{"compound": "chalcopyrite MgSiN₂", "space_group": "I-42d, tetragonal", "system": "+3% biaxial strain in the (001) plane", "method": "LDA", "ΔE vs. the undeformed cell [meV per atom]": 8.705, "average in-plane normal stress (+ tensile, − compressive) [GPa]": 4.485}
{"compound": "CsAuF₆", "space_group": "R-3, rhombohedral", "system": "-3% biaxial strain in the (10-10) plane, other dimensions held", "method": "SevenNet-l3i5 (machine-learned potential)", "ΔE vs. the undeformed cell [meV per atom]": 3.725, "average in-plane normal stress (+ tensile, − compressive) [GPa]": -1.094}
{"compound": "Ga4AlPAs4", "space_group": "R3m", "system": "-1.5% biaxial strain in the (0001) plane", "method": "r²SCAN", "remark": "without LO-TO splitting", "highest phonon wavenumber at q = 0 (without LO–TO splitting) [cm^-1]": 441}
{"compound": "BaSnS₂", "space_group": "Pm, monoclinic", "method": "HSEsol", "calculated smallest direct gap [eV]": 1.245, "measured": "BaSnS2 (monoclinic, P21/c): band gap = 2.4 eV"}
{"compound": "hexagonal WC", "system": "+2.4% uniaxial strain along [0001], other dimensions held", "method": "HSE06", "calculated electronic band gap [eV]": 0.00, "measured": "unstrained WC (P-6m2): band gap = 0 eV (a metal, no gap)"}
{"compound": "Pb3S2Se", "space_group": "C2/c", "system": "-1.6% biaxial strain in the (001) plane", "method": "PBEsol", "ΔE vs. the undeformed cell [meV per atom]": 3.246, "average in-plane normal stress (+ tensile, − compressive) [GPa]": -1.171}
{"compound": "InGaSe₂I₂", "space_group": "Cm, monoclinic", "system": "-0.75% biaxial strain in the (010) plane", "method": "rVV10", "mean atomic volume [Å³/atom]": 33.1}
{"compound": "Ga₂GeSe", "space_group": "I-42d, tetragonal", "method": "PBEsol", "mean atomic volume [Å³/atom]": 23.6}
{"compound": "FeNi₂HgN", "space_group": "P4/mmm, tetragonal", "method": "HSE12s", "remark": "doubtful", "max. atomic spin moment m_s [μB]": 3.292}
{"compound": "ZrGe₂O₆", "space_group": "P-31m, trigonal", "method": "PBEsol", "mean atomic volume [Å³/atom]": 10.5}
{"compound": "Ag2ZnSnTe4", "space_group": "I-4", "system": "+0.75% biaxial strain in the (001) plane", "method": "GW (G0W0 from HSE06)", "calculated smallest direct gap [eV]": 0.962}
{"compound": "NaO₂Cl", "space_group": "C2/c, monoclinic", "system": "+0.5% uniaxial strain along [001]", "method": "HSE06", "calculated electronic band gap [eV]": 4.29}